DFT results

Sc2Ti2BiSb in I4mm, No. 107, neutral Sc antisite on the Bi site, pure-element reservoirs, 30-atom supercell
functional: MS-B86bl
remark: doubtful: it includes the strain energy of another functional's geometry
defect formation energy: 3.1 eV